DFT results

Formula	Space group	System	Theory	Density of states within about 0.4 eV of the Fermi level [states/eV per atom]
hexagonal tantalum vanadium nitride Ta₃V₂N₅	P6̄m2	N-site O (O_{N}) (site 1 of 3), on 1 of 20 sublattice sites	WC	0.133